* Cr2InC (R3m): LDA (remark: doubtful: it includes the strain energy of another functional's geometry) formation energy per atom 0.01 eV per atom
* In2SnGeGa2S6 (Amm2, orthorhombic): rMS-RPBEl (remark: doubtful: it includes the strain energy of another functional's geometry) formation energy per atom -0.19 eV per atom
* Ag2CdSnSe4 (Ama2): SCAN+rVV10 (remark: doubtful: it includes the strain energy of another functional's geometry) formation energy per atom -0.24 eV per atom; vs experiment: Ag2CdSnSe4 (orthorhombic, Cmc21): formation enthalpy = -300.8 kJ/mol, or -0.3897 eV/atom (298 K, EMF)
* Ta3ZrSi2C6 (P3m1, trigonal): r2SCAN formation energy per atom -0.11 eV per atom
* SnGa3Ag2Zr2 (Fmmm, orthorhombic): rMS-RPBEl (remark: doubtful: it includes the strain energy of another functional's geometry) formation energy per atom -0.42 eV per atom
* AlNi8 (I4/mmm, tetragonal): PBEsol formation energy per atom -0.19 eV per atom
* Zr2Mn2CSi2 (I4/mmm, tetragonal): LDA formation energy per atom -0.72 eV per atom
* Al5CoRu5Mo (I-4m2, tetragonal): PBEsol formation energy per atom -0.57 eV per atom
* SrMgAg2Ga2 (P-3m1): HSE06 (remark: doubtful: it includes the strain energy of another functional's geometry) formation energy per atom -0.31 eV per atom
* Ca3BaS4 (Cmmm, orthorhombic): MACE-MPA-0 (machine-learned potential) formation energy per atom -2.08 eV per atom
* TiWAl6 (C2/m): LAK (remark: doubtful: it includes the strain energy of another functional's geometry) formation energy per atom -0.32 eV per atom
* cubic OsKO3: HSE06 formation energy per atom -1.08 eV per atom